Simulation summary

## formation of Si(OH)3(OP(O)(OH)2) and SiH4 from H3PO4 and Si(OH)3(SiH3) in water, non-ionized species at 1 mol·L⁻¹ in pure water, solvent not modeled explicitly
r2SCAN-D4/SMD//B3LYP-D4 results
remark: checked against only a few measurements
ΔG at 25 °C: -116.1 kJ/mol

## the aqueous reaction CH3C(O)OOH + GeH(GeH3)2(SiH3) → CH3COOH + GeH(GeH3)2(OSiH3), undissociated molecules at 1 mol/L in pure water, no explicit solvent
LC-ωPBE-D3(BJ)/SMD//B3LYP-D4 results
remark: checked against only a few measurements
ΔG at 25 °C: -412.1 kJ/mol

## aqueous-phase reaction between H2O2 and Si(SiH3)4 forming H2O and Si(SiH3)3(OSiH3), non-ionized species at 1 mol·L⁻¹ in pure water, solvent not modeled explicitly
r2SCAN-D4/SMD//B3LYP-D4 results
remark: checked against only a few measurements
ΔG at 25 °C: -451.6 kJ/mol

## the aqueous reaction HCl + SiF3(OSiH3) → SiF3Cl + SiH3(OH), undissociated molecules at 1 mol/L in pure water, no explicit solvent
LC-ωPBE-D3(BJ)/SMD//B3LYP-D4 results
remark: checked against only a few measurements
ΔG at 25 °C: 34.2 kJ/mol

## aqueous-phase reaction between NH3 and Si(OH)3(NHSiH3) forming SiH3(NH2) and Si(OH)3(NH2), non-ionized species at 1 mol·L⁻¹ in pure water, solvent not modeled explicitly
LC-ωPBE-D3(BJ)/SMD//B3LYP-D4 results
remark: checked against only a few measurements
ΔG at 25 °C: 7.6 kJ/mol

## aqueous reaction HF + H2F2O2Si2 (SMILES F[Si]1(F)O[SiH2]O1) → SiF3(OSiH2OH), non-ionized species at 1 mol·L⁻¹ in pure water, solvent not modeled explicitly
DLPNO-CCSD(T)/CBS//B3LYP-D4 plus ωB97M-V/SMD solvation results
remark: checked against only a few measurements; the continuum hydrates HF too weakly
ΔG at 25 °C: -130.4 kJ/mol

## reaction of Zr(OH)3(OZrF(OH)2) with H2O in water to yield ZrF(OH)3 and Zr(OH)4, non-ionized species at 1 mol·L⁻¹ in pure water, solvent not modeled explicitly
DLPNO-CCSD(T)/CBS//B3LYP-D4 plus ωB97M-V/SMD solvation results
remark: checked against only a few measurements
ΔG at 25 °C: 15.4 kJ/mol

## aqueous-phase reaction between CH3C(O)OOH and GeF3(GeH3) forming CH3COOH and GeF3(OGeH3), non-ionized species at 1 mol·L⁻¹ in pure water, solvent not modeled explicitly
DLPNO-CCSD(T)/CBS//B3LYP-D4 plus ωB97M-V/SMD solvation results
remark: checked against only a few measurements
ΔG at 25 °C: -341.5 kJ/mol

## aqueous reaction H3PO4 + Zn(OH)(OGa(OH)2(H2O))(H2O)2 → P(O)(OH)2(OGa(OH)2(H2O)) + Zn(OH)2(H2O)2, non-ionized species at 1 mol·L⁻¹ in pure water, solvent not modeled explicitly
ωB97M-V/SMD//B3LYP-D4 results
remark: checked against only a few measurements
ΔG at 25 °C: 28.3 kJ/mol
ΔE_rxn (electronic): 43.9 kJ/mol

## aqueous-phase reaction between HF and Si(OH)(SiH3)2(SnH3) forming SiF(OH)(SiH3)(SnH3) and SiH4, non-ionized species at 1 mol·L⁻¹ in pure water, solvent not modeled explicitly
ωB97M-V/C-PCM//B3LYP-D4 results
remark: checked against only a few measurements
ΔG at 25 °C: -132.3 kJ/mol

## the aqueous reaction H2O + GeH(OH)(GeH3)2 → H2 + Ge(OH)2(GeH3)2, undissociated molecules at 1 mol/L in pure water, no explicit solvent
DLPNO-CCSD(T)/CBS//B3LYP-D4 plus ωB97M-V/SMD solvation results
remark: checked against only a few measurements
ΔG at 25 °C: -15.0 kJ/mol

## aqueous-phase reaction between HF and SiF3(CH2SiH3) forming SiH3(CH3) and SiF4, non-ionized species at 1 mol·L⁻¹ in pure water, solvent not modeled explicitly
r2SCAN-D4/SMD//B3LYP-D4 results
remark: checked against only a few measurements; the continuum hydrates HF too weakly
ΔG at 25 °C: -101.4 kJ/mol